First-principles data

Formula  Functional  Internuclear separation of the reacting Nb–N bond in the first reactant [angstrom]  Nb–N Mayer bond order in the first reactant (reacting bond)  Hirshfeld charge q_Nb in reactant 1 [e]  Reacting H-N bond distance in reactant 2 [angstrom]  MBO of the reacting H–N bond in reactant 2
gas-phase protolysis Nb((CH3)3CN)(N(CH3)2)3 + (CH3)2NNH2 → Nb(CH3N(CH3)NH)((CH3)3CN)(N(CH3)2)2 + HN(CH3)2  ωB97X-D3(BJ)  2.00  0.85  0.78  1.01  0.99